Computed values

Task: estimate the SevenNet-l3i5 (machine-learned potential) result for the C5 Hf2 Nb1 Ta2 (110) surface (I4/mmm, tetragonal) (slab thickness = 9.0 Å).
Answer: surface formation energy 1.72 J/m²

Q: What does AK13 give for Y at the Ba position in Ba1 F6 Os1 (R-3m, rhombohedral) (1 out of 4)?
A: The cell spin magnetic moment is 7 μB and the highest spin moment of any atom is 1.683 μB.

Q: What does LDA give for the neutral H interstitial in Ba1 In8 Mg4 (C2/m, monoclinic) (26-atom supercell)?
A: The N(E) within ~0.4 eV of EF is 0.384 states/eV per atom.

Q: What does HSE06 give for MgP4 (P21/c)?
A: The average distance from P to its 2 nearest neighbors is 2.174 Å.

Q: What does r2SCAN give for the Au1 Pd2 Zn1 (110) surface (Fm-3m, cubic) (slab thickness = 11.0 Å)?
A: The work function φ is 4.87 eV.

Task: estimate the r2SCAN result for Bi1 Sc4 Se3 (I4/mmm, tetragonal).
Answer: mass per unit volume 5.830 g/cc, nearest-neighbor distance averaged over all atoms 2.752 Å, a-axis length 5.636 Å, cell parameter along the c axis 11.22 Å and average distance from Se to its 6 nearest neighbors 2.799 Å

Q: What does PET-MAD-S 1.6 (machine-learned potential) give for F8 Ga2 Ti1 (C2/m, monoclinic)?
A: The volume is 13.3 Å3/atom.

Task: estimate the rev-vdW-DF2 result for a neutral vacancy on the Pd sublattice (site 2 of 5) in In3 Pd12 W1 (P4/mmm, tetragonal) (32-site supercell, all Δμ = 0 relative to the elemental phases) (remark: doubtful: it includes the strain energy of another functional's geometry).
Answer: formation enthalpy 1.33 eV

Q: What does MACE-MPA-0 (machine-learned potential) give for the Ca1 Cu2 S2 (11-20) surface (P-3m1, trigonal) (slab thickness = 15.4 Å)?
A: The surface formation energy is 0.53 J/m².

Task: estimate the PBEsol result for Si at the S position (site 1 of 3) in wurtzite-stannite CZGS (1 out of 16).
Answer: substitutional energy 2.43 eV

Task: estimate the PET-OMat-S (machine-learned potential) result for Ge6 Hf1 Ni6 (P6/mmm, hexagonal) (remark: without LO-TO splitting).
Answer: maximum zone-center phonon frequency (no LO-TO splitting) 329 cm-1

Task: estimate the r2SCAN+rVV10 result for the Nb1 Ni1 Rh1 (100) surface (Amm2, orthorhombic) (slab thickness = 9.6 Å).
Answer: surface formation energy 2.82 J/m²